Calculated properties

gaseous AgI, name: silver monoiodide
functional: ωB97X-D3(BJ)
Ag-I distance: 2.545 Å